When a surface Zr atom (bonded to 6 O; 1.7 Å below the surface's top heavy atom; one of 3 alike) of hydroxylated m-ZrO₂(1̄11) at a bridging OH coverage of 4.5 nm⁻² is calculated with PBEsol ΔSCF on r²SCAN+rVV10 geometries (remark: its lab check passed, but had no case like this; less sure for a transition metal in a compound), the XPS chemical shift of Zr 3d5/2 from the substrate component is -0.19 eV. We ran harmonic transition-state theory on RPBE//rev-vdW-DF2 on *CHNC(CH₃)NC → *CNC(CH₃)NC + *H over Rh(111) (remark: no saddle, as the path falls straight to the products) and found that its log10(k_1/s⁻¹), forward step, T = 200 °C is 8.0, its log10(k_1/s⁻¹), forward step, T = 300 °C is 9.0, its log10(k_1/s⁻¹), forward step, T = 400 °C is 9.6 and its log10 of the reverse rate constant in s⁻¹ at 300 °C, per site at unit coverages is 3.4. We ran r²SCAN+rVV10//rev-vdW-DF2 on the reaction cyclo[C(CHCH)CCHCHCHCH]* → cyclo[C(CHCH)CCCHCHCH]* + H* on Mo(321) (remark: not checked against measurements) and found that its reaction energy at infinite separation of the adsorbed species is -1.05 eV. When an O atom (bonded to 2 In and 2 Zn; 2.90 Å from the defect) at interstitial H (charge -1; as H on metal; nearest metals Zn at 1.6 Å, Ga at 1.8 Å, In at 3.0 Å, Zn at 3.5 Å and In at 3.5 Å) in amorphous In-Ga-Zn oxide (In:Ga:Zn = 2:1:2) is calculated with r2SCAN meta-GGA (remark: not checked against measurements; a learned potential made the glass; usually not the lowest form at this charge; includes a lasting rearrangement of the glass; without the cell's charged background, about 0.2 eV higher per unit of positive charge; with the core hole its sign may differ), the initial-state O 1s core-level shift (CLS) from the mean O binding energy in the defect-free film is -0.19 eV and the change in the atom's initial-state O 1s binding energy on introducing the defect is 0.18 eV. When CH₃CCHCCH(ads) → CH₂CCHCCH(ads) + H(ads) on IrAl(110) with mixed Al/Ir termination is calculated with optB88-vdW//rev-vdW-DF2 (remark: the same calculation in rev-vdW-DF2 missed its lab check), the activation energy (E_a) relative to the adsorbed reactant state is 0.94 eV. We ran r²SCAN on r²SCAN+rVV10 geometries on a surface Si atom (bonded to 2 Si, and to N of the adsorbate; 3.4 Å below the adsorbate-free surface's top heavy atom) beside reacted NF3 (split into N (on Si) and 3 × F (on Si)) on Si(100)-(2×1), with one Cl on each dimer atom (coverage 0.85 per nm²) (remark: other products may be lower) and found that its ground-state Bader charge of Si is 1.11 e and its QTAIM charge of Si in the presence of the core hole, including the hole's charge is 0.32 e. We ran B2GP-PLYP-D3(BJ)//ωB97X-D3(BJ) on the gas-phase dissociative ionization e⁻ + Au(C2H4) → Au⁺ + C2H4 + 2 e⁻ (remark: not checked against measurements) and found that its thermochemical onset at 0 K is 9.79 eV. We ran r2SCAN meta-GGA on an O atom (bonded to 2 In, 1 Ga and 1 Zn; 3.16 Å from the defect) at an O vacancy holding one H (charge -1; as H on metal; the missing O was bonded to 1 In, 2 Ga and 1 Zn; nearest metals Ga at 1.7 Å, Ga at 1.7 Å, Zn at 1.9 Å, In at 2.6 Å and Ga at 3.2 Å) in amorphous In-Ga-Zn oxide (In:Ga:Zn = 1:3:6) (remark: not checked against measurements; a learned potential made the glass; metals trap two of the electrons, and in HSE06 such forms are almost never as stable as charge +1; without the cell's charged background, about 0.2 eV higher per unit of positive charge; with the core hole its sign may differ) and found that its initial-state O 1s core-level shift (CLS) from the mean O binding energy in the defect-free film is 0.68 eV and its change in the atom's initial-state O 1s binding energy on introducing the defect is 0.02 eV. When one H2O molecule in fluorosilicate glass (SiOF) with 7% F (modelled as Si36F8O68) is calculated with transition-state theory on r²SCAN on r²SCAN+rVV10 geometries (remark: not checked against measurements; the glass is a bond-switching model; may hold only below about 10^4 Pa; uncertain by an order of magnitude or more; a real film may be far more permeable; in some cells one of the path's saddles is unconfirmed, so the barrier may be too low), the dilute-gas permeability at 25 °C (log10 of the value in mol/(m s Pa), median of 5 cells) is -18.2. We ran r2SCAN meta-GGA on W substituting for Ga in GaN (in its lowest form at each charge) (remark: not checked against measurements) and found that its P_min (q = +1, E_F at VBM), lowest principal value of the elastic dipole tensor P_ij (P > 0 for expansion) is 2.7 eV, its intermediate principal value of the elastic dipole tensor (positive = expansive) for charge state +1, Fermi level at the VBM is 8.9 eV and its maximum principal elastic dipole, charge +1, E_F − E_VBM = 0 (positive for expansion) is 8.9 eV. We ran optB88-vdW//r²SCAN+rVV10 on (2,4-dimethylpentadienyl)(ethylcyclopentadienyl)ruthenium adsorbed on amorphous Si3N4 with 4.3 NH2 and 4.3 NH per nm² (1.16 nm² cell) (remark: not checked against measurements; one patch of a glass that a learned potential made; the slab has a lower form) and found that its molecular ΔE_ads (negative for binding) is -1.12 eV. We ran B2GP-PLYP-D3(BJ)//ωB97X-D3(BJ) on gaseous MoF3⁻ (quintet, anion of: molybdenum trifluoride) (remark: a ground state's spin is unsure) and found that its E(triplet) − E(quintet) is 0.10 eV.